Crystal	Case	Method	Remark	k_ion (Maxwellian electrons, kBT = 2 eV) [m³/s]	k_ion (Maxwellian electrons, kBT = 3 eV) [m³/s]	k_ion (Maxwellian electrons, kBT = 5 eV) [m³/s]	k_ion (Maxwellian electrons, kBT = 10 eV) [m³/s]
gaseous Sn(OH)(iPr-amd)	name: (N,N'-diisopropylacetamidinato)(hydroxo)tin	binary-encounter-Bethe (BEB) theory on Hartree-Fock orbitals with an ωB97M-V threshold	not checked against measurements	1e-15	6.6e-15	3.9e-14	2e-13
gaseous GeH2(iBu)	name: dihydrido(isobutyl)germanium	binary-encounter-Bethe (BEB) theory on G0W0 levels//ωB97X-D3(BJ)	not checked against measurements	5.7e-16	4.1e-15	2.5e-14	1.2e-13
gaseous TiCl3(hfac)	name: trichloro(hexafluoroacetylacetonato)titanium	binary-encounter-Bethe (BEB) theory on Hartree-Fock orbitals with an ωB97M-V threshold	not checked against measurements	2.1e-16	2.3e-15	2e-14	1.3e-13
gaseous YBr2	name: yttrium dibromide	binary-encounter-Bethe (BEB) theory on G0W0 levels//ωB97X-D3(BJ)	not checked against measurements	1.3e-15	7.1e-15	3.4e-14	1.3e-13